Computed values

## theta-aluminum oxide [#12], point defect V_Al, charge -2, spin 1/2, on the Al site with 4 O at a mean 1.77 Å, about Cs symmetry, nucleus: Al with 6 O at 1.80 to 2.09 Å, part of the defect, 6.34 Å from the atom with the most spin
r²SCAN on HSE06 geometries results
quadrupole coupling constant CQ(²⁷Al): -11.6 MHz
∫(ρ↑ − ρ↓) dV over the atom's Voronoi cell: 0.000 electrons

## aluminum nitride, point defect V_N, charge -2, spin 1/2, about Cs symmetry, nucleus: Al with 3 N at 2.02 to 2.04 Å, with the most spin
DD-PBE0 on HSE06 geometries results
quadrupole coupling constant CQ(²⁷Al): 2.68 MHz
∫(ρ↑ − ρ↓) dV over the atom's Voronoi cell: 0.222 electrons